Simulation summary

| formula | space group | functional | E_form [eV/atom] |
|---|---|---|---|
| thallium lanthanum indium chloride TlLaIn2Cl6 | R3 | MACE-MPA-0 (machine-learned potential) | -1.6 |